Simulation summary

Crystal  Symmetry  System  Functional  Remark  Result
Si-doped antipolar orthorhombic Pbca ZrO₂ with 6.25% of the cation sites occupied by Si  -  epitaxially strained to the (111) plane of the polar phase at -2% biaxial strain, in its own lowest-energy orientation, single Zr₃₀Si₂O₆₄ SQS  HSE06 on r2SCAN+rVV10 geometries  not checked against measurements  theoretical band gap (counting any defect levels) 5.16 eV
triply charged cation [Au(C₂H₈NO)(OH)(H₂O)₂]³⁺ in water  -  square planar, singlet, ligand bound by 1 amine N, protonated at alcohol O ×2; ligand, in any protonation state: ethanolamine  B3LYP-D4/C-PCM with no outer waters  a structure keeps a stray imaginary mode  internuclear distance between the most positively charged H and the O bonded to it 0.979 Å; zero-point energy correction 466.1 kJ/mol; CN of Au 4
BI2 adsorbed on Cu(111)  -  -  r2SCAN+rVV10//rev-vdW-DF2  the same calculation in rev-vdW-DF2 missed its lab check; some starts fell apart, so it may be short-lived  formation energy E_f with respect to gaseous HI, BH₃ and H₂ -2.62 eV
amorphous HfO2 with 6.7 OH per nm²  -  reaction Hf(NEtMe)4 → HfC12H32N4(H)* (in which the surface's O-H bond parts, with what it took from the surface in brackets; Hf(NEtMe)4 = tetrakis(ethylmethylamido)hafnium) at a full inhibitor layer of acetic acid (bound by AcOH + OH* → C2H3O2* + H2O; 6.7 per nm²), less one molecule per cell,, 1.19 nm² cell, gas at 10 Pa  transition-state theory on r2SCAN+rVV10  not checked against measurements; one patch of a glass that a learned potential made; with estimated vibrations  log10 kr (reverse reaction, kr in s⁻¹) at 250 °C -1.1
hydrogen interstitial (H_i) in the vicinity of the Al₂O₃–4H-SiC(0001) interface  -  2.0 Å into the amorphous Al2O3 from interface 1, the Si face, (0001), of 4H-SiC against Al2O3, bonded to 1 O at charge +1, bonded to 2 Al at charge -1  HSE06 hybrid DFT  one site in one model; this method missed its lab check  defect level (+1/-1) above EV of 4H-SiC 2.41 eV; +1/-1 charge-transition level with respect to the 4H-SiC CBM, positive below it 0.72 eV; Et − Ev (+1/-1), a-Al₂O₃ 4.21 eV; (+1/-1) charge transition level below the CBM of amorphous Al₂O₃ 1.23 eV
dimer-reconstructed Si(100)-(2×1) surface with each dimer atom capped by one H  -  etch step H2O2(g) → H2O (near the surface, with no covalent bond to it) + O (on its neighbour Si and a further Si), with the surface's Si-Si parted (the first reaction of H2O2 near the Si-Si back bond of (*Si)2(*SiH)SiH), surface area of 1.18 nm² per cell  r2SCAN+rVV10  -  O-O distance at the transition state, a bond that the reaction breaks 1.73 Å; lower-bound estimate of the imaginary harmonic frequency at the transition state 408 cm-1
(Mg, Ti)-codoped w-GaN with Mg on 4.17% and Ti on 4.17% of cation sites  -  σ = 0, single SQS configuration, Ga₄₄Mg₂Ti₂N₄₈  GGA-PBEsol  not checked against measurements  square of the thickness-mode electromechanical coupling factor kt 1.8 %
MoP  P-6m2  Co on P's site  r2SCAN meta-GGA  -  net Bader charge of cobalt -0.12 e; μ(Co) 1.88 μB; relaxation volume 1.5 Å3; d_min(Co-Mo) 2.51 Å; d_min(Co-P) 3.11 Å
amorphous In-Ga-Zn oxide (In:Ga:Zn = 5:1:6)  -  O atom (neighbours Zn at 1.95 Å (which has 4 O), Zn at 1.98 Å (4 O), Zn at 2.04 Å (5 O), In at 2.21 Å (4 O); 3.39 Å from the defect) at an O vacancy (charge +1; the missing O was bonded to 1 In, 1 Ga and 2 Zn; nearest metals Ga at 1.9 Å, In at 2.0 Å, Zn at 2.0 Å, Zn at 2.8 Å and Zn at 2.9 Å)  HSE06 on r2SCAN geometries  a learned potential made the glass; it may ionize in a larger cell; this form is never the stable one in HSE06  s-like net spin within the atom's PAW radius 0.005 electrons; p-electron spin moment of the atom within its PAW sphere 0.044 electrons
OH-terminated amorphous Al₂O₃ (7.2 OH nm⁻²)  -  MoCl5 adsorbed on a full inhibitor layer of dichlorodimethylsilane (bound by SiMe2Cl2 + H* → SiC2H6Cl* + HCl; 3.6 per nm²), less one molecule per cell,, cell footprint 1.11 nm², gas pressure set to 10 Pa  transition-state theory on r2SCAN+rVV10  not checked against measurements; one patch of a glass that a learned potential made; the slab has a lower form; with estimated vibrations  log₁₀ of the equilibrium fractional surface coverage of the undissociated molecule at 400 °C, reactions excluded -8.7
La-substituted GaN in the layered hexagonal phase, kept flat, with La at 8.33% cation-site occupancy  -  εxx = εyy = 0% referred to the wurtzite phase's (0001) plane, one SQS realization, Ga₄₄La₄N₄₈  r2SCAN+rVV10  not checked against measurements  energy relative to the wurtzite film 507.7 meV per formula unit
clean Si(001)-2×1  -  reaction Ge2H6(g) → Ge2H5* + H* (dissociative adsorption; Ge2H5 goes to the Ge atom and H to the Si atom) at neighbouring atoms of two dimers in one row (bare Si and bare Ge), 2.36 nm² cell  transition-state theory on r2SCAN+rVV10  this method missed its lab check on barriers  common logarithm of the barrier-crossing frequency per free site, in s⁻¹, from the gas at 1 Torr and 400 °C 3.9; common logarithm of the barrier-crossing frequency per free site, in s⁻¹, from the gas at 1 Torr and 600 °C 3.2; common logarithm of the barrier-crossing frequency per free site, in s⁻¹, from the gas at 1 Torr and 800 °C 2.9; common logarithm of the barrier-crossing frequency per free site, in s⁻¹, from the gas at 1 Torr and 1000 °C 2.6; log10 k_ads→TS (k in s⁻¹) at 400 °C 10.1; log10 k_ads→TS (k in s⁻¹) at 600 °C 10.4
Ni(CH2CHCH)Cp adsorbed on Ni(111)  -  -  rev-vdW-DF2  this method missed its lab check  formation energy E_f with respect to solid nickel and gaseous CH₄ and H₂ 7.66 eV
Ta at the (10-13)[1-210] symmetric tilt grain boundary in hcp Ru  -  substituting for Ru, 2.25 solute atoms per nm²  r2SCAN meta-GGA  -  closest Ta-Ru approach 2.70 Å; tantalum solute charge by Bader partitioning 1.42 e; change in grain boundary normal expansion with respect to the clean boundary 0.05 Å
heavily niobium-doped ZnO (P63mc, 6.25% of the zinc replaced, 2.6×10²¹ dopant atoms/cm³)  -  periodic dopants in charge state q = 0, undoped lattice parameters from r2SCAN, w/o SOC  TASK on r2SCAN geometries  not checked against measurements  ΔE_VBM (doped − undoped, lowest sublevel, maj. spin) -0.567 eV; weight of the valence band maximum (VBM) state in its lowest split level, majority spin 7 %; ΔE_VBM (doped − undoped, 2nd-lowest sublevel, maj. spin) -0.003 eV; host VBM character of the second-lowest VBM-derived majority-spin level 72 %
Ni on Pt's site in free-standing monolayer 1T-PtSe2  -  -  HSE06 hybrid DFT  a hybrid suits the metal reservoir poorly; a lower bound, as the guest's own compounds aren't counted; not checked against measurements  formation energy at q = 0 under platinum-rich conditions with face-centered cubic nickel as the Ni source 0.91 eV; formation energy at q = 0 under selenium-rich conditions with face-centered cubic nickel as the Ni source -0.64 eV